Simulation summary

Compound & Space group & Case & Theory & Remark & Result \\
\hline
SnW₂S₄Se₂ & - & Cl_Se defect (next to 1 Sn and 2 W) in a sheet, Cl doping level: 16.7% & r2SCAN & doubtful: the result may have an error that comes from the set-up or the analysis & ⟨d⟩ from the doped site to its 3 NNs 2.669 Å \\
In₂Se & P3̄m1, No. 164 & - & LDA & doubtful: it includes the strain energy of another functional's geometry & formation energy per atom -0.3 eV per atom \\
AuBaSbTe₃ & P2₁/m, No. 11 & Baᵢ[0] defect, 24-atom supercell & r2SCAN & - & calculated energy gap between occupied and unoccupied states 0.109 eV \\
Tl₃TeO₃F₃ & R3, No. 146 & Cd_Tl defect (next to 3 F and 3 O), 1 in every 9 substituted & r2SCAN & - & M_tot per cell 1 μ_B; largest on-site spin moment 0.228 μ_B \\